Calculated properties

Formula, Symmetry, Theory, Result
Ge3Ir2Te3, "R-3, no. 148", r2SCAN meta-GGA, DOS effective mass md* of the conduction band 0.57 m0; NC (300 K) 1.1e+19 cm^-3; energy separation to the next conduction band 0.00 eV; mh* 0.15 m0; hole DOS effective mass 0.14 m0; valence-band effective DOS at 300 K 1.3e+18 cm^-3
CuAuGa2S4, I-4, r2SCAN meta-GGA, DOS effective mass md* of the conduction band 0.14 m0; NC (300 K) 1.3e+18 cm^-3; energy separation to the next conduction band 1.81 eV; mh* 1.0 m0; hole DOS effective mass 1.2 m0; valence-band effective DOS at 300 K 3.3e+19 cm^-3
BaGa4O7, Pmn21, r2SCAN meta-GGA, DOS effective mass md* of the conduction band 0.36 m0; NC (300 K) 5.4e+18 cm^-3; energy separation to the next conduction band 1.01 eV; mh* 5.0 m0; hole DOS effective mass 6.3 m0; valence-band effective DOS at 300 K 4e+20 cm^-3
C22H16N2O14, "P-1, no. 2", r2SCAN+rVV10, DOS effective mass md* of the conduction band 16 m0; NC (300 K) 1.6e+21 cm^-3; energy separation to the next conduction band 0.40 eV; mh* 25 m0; hole DOS effective mass 14 m0; valence-band effective DOS at 300 K 1.4e+21 cm^-3
BaPdUO6, P-31c, r2SCAN meta-GGA, DOS effective mass md* of the conduction band 11 m0; NC (300 K) 9.4e+20 cm^-3; energy separation to the next conduction band 0.00 eV; mh* 1.8 m0; hole DOS effective mass 2.9 m0; valence-band effective DOS at 300 K 1.2e+20 cm^-3
SrCaCr(PO4)2, "P-1, no. 2", r2SCAN+U, DOS effective mass md* of the conduction band 16 m0; NC (300 K) 1.6e+21 cm^-3; energy separation to the next conduction band of the same spin 0.56 eV; mh* 36 m0; hole DOS effective mass 17 m0; valence-band effective DOS at 300 K 1.8e+21 cm^-3
CrF3·9H2O, "R3, no. 146", r2SCAN+U+rVV10, DOS effective mass md* of the conduction band 23 m0; NC (300 K) 2.7e+21 cm^-3; energy separation to the next conduction band of the same spin 0.00 eV; absolute energy difference between the majority- and minority-spin conduction band edges 0.54 eV; hole DOS effective mass 21 m0; valence-band effective DOS at 300 K 2.4e+21 cm^-3
C6H10Cl2Cu2N2O2, C2/c, r2SCAN+rVV10, DOS effective mass md* of the conduction band 5.5 m0; NC (300 K) 3.3e+20 cm^-3; energy separation to the next conduction band 0.00 eV; mh* 5.3 m0; hole DOS effective mass 9.4 m0; valence-band effective DOS at 300 K 7.3e+20 cm^-3